{"formula": "Tm2ScAs2", "sg": "P4/mbm", "xc": "PBE", "density [g/cm³]": 8.05, "energy above competing phases [meV/atom]": 38, "states at Fermi level [per eV per atom]": 0.84}
{"formula": "α-zirconium nitride chloride", "xc": "r2SCAN+rVV10", "density [g/cm³]": 3.96, "energy above competing phases [meV/atom]": 59, "cohesive energy [eV/atom]": 6.16}
{"formula": "CaNb2N4", "sg": "P2/c", "xc": "r2SCAN+rVV10", "density [g/cm³]": 4.86, "energy above competing phases [meV/atom]": 10, "cohesive energy [eV/atom]": 6.25}
{"formula": "KAu3Se2", "sg": "C2/m", "xc": "r²SCAN", "density [g/cm³]": 7.67, "cohesive energy [eV/atom]": 3.13}
{"formula": "LiFeSi2O6 pyroxene", "sg": "P2_1/c", "xc": "r2SCAN+U", "density [g/cm³]": 3.43, "energy above competing phases [meV/atom]": -5}
{"formula": "aluminum tantalate", "sg": "Cmmm", "expt.": "AlTaO4 (alumotantite, Pbcn): density = 7.47 g/cm³", "xc": "r²SCAN", "density [g/cm³]": 7.29, "energy above competing phases [meV/atom]": 57, "cohesive energy [eV/atom]": 6.97}
{"formula": "YbIrIn5", "sg": "P4/mmm", "xc": "r²SCAN", "density [g/cm³]": 9.75, "energy above competing phases [meV/atom]": -31, "cohesive energy [eV/atom]": 3.48, "states at Fermi level [per eV per atom]": 0.37}
{"formula": "K2P4O11", "sg": "C2", "xc": "r²SCAN", "density [g/cm³]": 2.42, "energy above competing phases [meV/atom]": -11, "cohesive energy [eV/atom]": 5.06}
{"formula": "orthorhombic iodine", "expt.": "density = 4.93 g/cm³ (I2 molecular solid, 298 K), cohesive energy = 1.105 eV per atom (298 K, heat of atomization at 25 C)", "xc": "r2SCAN+rVV10", "density [g/cm³]": 5.18, "energy above competing phases [meV/atom]": 0, "cohesive energy [eV/atom]": 1.45}
{"formula": "Na5AlSi2O8", "sg": "C2", "xc": "r²SCAN", "density [g/cm³]": 2.73, "energy above competing phases [meV/atom]": 42, "cohesive energy [eV/atom]": 5.14}
{"formula": "CsHgAlF6", "sg": "Imma", "xc": "r²SCAN", "density [g/cm³]": 5.47, "energy above competing phases [meV/atom]": -14, "cohesive energy [eV/atom]": 4.10}
{"formula": "Li4Sr3Mn2N6", "sg": "C2/m", "xc": "r²SCAN", "density [g/cm³]": 4.32, "energy above competing phases [meV/atom]": 46, "cohesive energy [eV/atom]": 3.88}
{"formula": "YIrB", "sg": "I4_1md", "xc": "r²SCAN", "density [g/cm³]": 9.89, "energy above competing phases [meV/atom]": 72, "cohesive energy [eV/atom]": 6.55, "states at Fermi level [per eV per atom]": 0.58}
{"formula": "double perovskite calcium orthotellurate", "xc": "PBE", "density [g/cm³]": 4.26, "energy above competing phases [meV/atom]": 20, "cohesive energy [eV/atom]": 5.06}
{"formula": "TiRhSn", "sg": "F-43m", "xc": "PBE", "density [g/cm³]": 7.59, "energy above competing phases [meV/atom]": 56, "cohesive energy [eV/atom]": 5.27, "states at Fermi level [per eV per atom]": 1.77}
{"formula": "LaEu2F7", "sg": "Imm2", "xc": "r²SCAN", "density [g/cm³]": 6.50, "energy above competing phases [meV/atom]": 33, "cohesive energy [eV/atom]": 5.67}